Simulation summary

[transition-state theory on r²SCAN+rVV10] Si₃₂C₁₆O₄₈H₃₂ model of organosilicate glass (SiCOH) in which one bridge in four is CH₂, reaction Si-C + HBr → Si-Br + H-C of one molecule with one Si-C bond, representative scissile bond of 1.85 Å, attacked Si center bearing 2 O and 2 C, departing C bearing 2 H and 2 Si, angled 110°, 110° and 111° from that bond (remark: not checked against measurements; the glass is a bond-switching model; no tunnelling or back reaction): log₁₀ A (pre-exponential factor A in s⁻¹, with zero-point correction, 900 °C) = 11.5